Q: What does r²SCAN give for the (0001) surface plane of Rb₂BaTe₂O₈ [R3̄m]?
A: The specific surface energy is 0.25 J/m².

Task: estimate the r²SCAN result for the (311) surface plane of R-Nb₂O₅.
Answer: specific surface energy 0.61 J/m²

Q: What does r²SCAN give for the (10-10) surface of Co2Rh [P63/mmc]?
A: The specific surface energy is 2.34 J/m².

Task: estimate the r2SCAN+rVV10 result for the (43̄1̄1) surface plane of CdTe [R3̄].
Answer: specific surface energy 0.29 J/m²

Task: estimate the r²SCAN result for the (001) surface of YNb2Al4 [I4/mmm].
Answer: specific surface energy 1.94 J/m²

Q: What does r²SCAN give for the (0001) surface of Be19N12S [P63/mmc] (remark: may be polar)?
A: The specific surface energy is 1.75 J/m².

Q: What does r2SCAN+D4 give for the (401̄) surface plane of Nb₂WO₅I₆ [C2]?
A: The specific surface energy is 0.16 J/m².

Q: What does r²SCAN give for the (110) surface plane of ordered Ge₀.₆₂₅Si₀.₃₇₅O₂ [Cmmm]?
A: The specific surface energy is 1.21 J/m².